{"compound": "Th3N4 (thorium(IV) nitride)", "space_group": "R-3m", "method": "an optimally tuned hybrid (PBE-based, with a spin-orbit correction)", "calculated excess of the least direct gap over the band gap, by the optimally tuned hybrid [eV]": 0.49}
{"compound": "NaAgTa2O6", "space_group": "R3", "method": "an optimally tuned hybrid (PBE-based, with a spin-orbit correction)", "calculated excess of the least direct gap over the band gap, by the optimally tuned hybrid [eV]": 0.10}
{"compound": "RhO(OH) (rhodium oxyhydroxide)", "space_group": "Pmn2_1", "method": "an optimally tuned hybrid (PBE-based, with a spin-orbit correction)", "calculated excess of the least direct gap over the band gap, by the optimally tuned hybrid [eV]": 0.37}
{"compound": "Hg2InSe3I", "space_group": "P2_1", "method": "an optimally tuned hybrid (PBE-based, with a spin-orbit correction)", "calculated excess of the least direct gap over the band gap, by the optimally tuned hybrid [eV]": 0.00}
{"compound": "hexagonal lanthanum chloride", "method": "an optimally tuned hybrid (PBE-based, with a spin-orbit correction)", "calculated excess of the least direct gap over the band gap, by the optimally tuned hybrid [eV]": 0.00}
{"compound": "Rb4Na2Zn2O5", "space_group": "C2/m", "method": "an optimally tuned hybrid (PBE-based, with a spin-orbit correction)", "calculated excess of the least direct gap over the band gap, by the optimally tuned hybrid [eV]": 0.00}
{"compound": "BiSeI (bismuth selenoiodide)", "space_group": "Pnma", "method": "an optimally tuned hybrid (PBE-based, with a spin-orbit correction)", "calculated excess of the least direct gap over the band gap, by the optimally tuned hybrid [eV]": 0.05}
{"compound": "Ge2PoO6", "space_group": "P-31m", "method": "an optimally tuned hybrid (PBE-based, with a spin-orbit correction)", "calculated excess of the least direct gap over the band gap, by the optimally tuned hybrid [eV]": 0.14}
{"compound": "LuI2Br", "space_group": "C2/m", "method": "an optimally tuned hybrid (PBE-based, with a spin-orbit correction)", "calculated excess of the least direct gap over the band gap, by the optimally tuned hybrid [eV]": 0.06}
{"compound": "SrZnSnSe4", "space_group": "Ama2", "method": "an optimally tuned hybrid (PBE-based, with a spin-orbit correction)", "calculated excess of the least direct gap over the band gap, by the optimally tuned hybrid [eV]": 0.22}
{"compound": "ThTeO5", "space_group": "C2/c", "method": "an optimally tuned hybrid (PBE-based, with a spin-orbit correction)", "calculated excess of the least direct gap over the band gap, by the optimally tuned hybrid [eV]": 0.26}
{"compound": "Li2GeI4", "space_group": "Fmm2", "method": "an optimally tuned hybrid (PBE-based, with a spin-orbit correction)", "calculated excess of the least direct gap over the band gap, by the optimally tuned hybrid [eV]": 0.02}